Computed values

a-GeS2, reaction Ge-S + HBr → Ge-Br + H-S of one molecule with one Ge-S bond, attack on the Ge of an GeS2 unit at one 2.35 Å bond chosen for a low saddle point, leaving S shared by 2 Ge with a bridging angle of 83° / r2SCAN+rVV10 (remark: barely checked against measurements; a learned potential made the glass; probably about 0.2 eV too low, to judge by coupled cluster on molecules) / transition state energy ETS (referenced to the free gas and pristine glass) -0.17 eV